Simulation summary

Q: What does DFT (PBE) give for the (11-20) surface of Pb2SnS2Se [P3m1] (6.4 Å film)?
A: The E_vac − E_CBM is 3.8 eV.